Simulation summary

Calculations on a Ga atom occupying a Ni lattice site (Ga_Ni) in a sheet of Sn2NiF6 (substituted fraction x = 1/4) with DFT-HSE06 yield a calculated largest eigenvalue gap in the neighborhood of the Fermi level of 3.523 eV, a calculated HOMO-LUMO gap of 0.067 eV, a total spin moment ms of the cell of 5 μB and a maximum local spin moment of 1.562 μB. Calculations on the (010) surface of CaMg2Rh [Pnma] (3.9 Å film) with DFT-HSE06 yield a vacuum work function of 3.2 eV. With DFT-r2SCAN, we obtain for an In atom occupying a Sn lattice site (In_Sn) (5-fold site) in tetragonal CaRhIrSn2 [P4/nmm, No. 129] (with 25% indium) a length of lattice vector a of 4.529 Å, a lattice parameter c of 10.59 Å, an avg. dopant–NN distance (5 neighbors) of 2.637 Å and a relative variation of the volume per atom of 0.852 %. Calculations on monoclinic La4CuO7 [C2/m, No. 12] with vdW-DF-C09 yield a density of states N(E) averaged over approximately EF ± 0.4 eV of 0.062 states/eV per atom.